{"formula": "bare Ru(0001) vs. a-SiO₂ (4.1 OH/nm²)", "case": "initial uptake of tricarbonyl(trimethylenemethane)ruthenium after the inhibitor iodoethane (100 Pa; a full layer wherever it stays), precursor pressure at the surface 10 Pa", "xc": "transition-state theory on r2SCAN+rVV10 (no better than guessing on published processes)", "remark": "this method missed its lab check on sticking probabilities; first steps on ideal surfaces, not a film's selectivity; one patch of a glass that a learned potential made; the limits are for a further step that takes 1 s or no time; the reference surface relaxed to a lower form; the slab has a lower form; this approach missed its lab check on selectivity; uptake on Ru(0001) is rough", "lower limit of the common logarithm of the Ru(0001)-to-SiO₂ uptake-rate ratio at 250 °C": -3.1, "lower limit of the common logarithm of the Ru(0001)-to-SiO₂ uptake-rate ratio at 350 °C": -2.4, "upper limit of log10(R_Ru(0001)/R_SiO₂) for uptake at 250 °C": -1.6, "upper limit of log10(R_Ru(0001)/R_SiO₂) for uptake at 350 °C": 0.9}